We ran transition-state theory on r2SCAN+rVV10 (no better than guessing on published processes) on the initial uptake of MoCl5 after the inhibitor (dimethylamino)trimethylsilane (100 Pa; a full layer wherever it stays) on bare Mo(110) versus amorphous Si3N4 with 4.3 NH2 and 4.3 NH per nm² (precursor at 10 Pa) (remark: this method missed its lab check on sticking probabilities; first steps on ideal surfaces, not a film's selectivity; one patch of a glass that a learned potential made; the slab has a lower form; this approach missed its lab check on selectivity; uptake on Mo(110) may be too high; uptake on Si3N4 may be too high) and found that its log10 of the uptake rate ratio of Mo(110) to Si3N4 at 250 °C is 0.0, its log10 of the uptake rate ratio of Mo(110) to Si3N4 at 400 °C is 0.1 and its log10 of the uptake rate ratio of Mo(110) to Si3N4 at 550 °C is 0.5.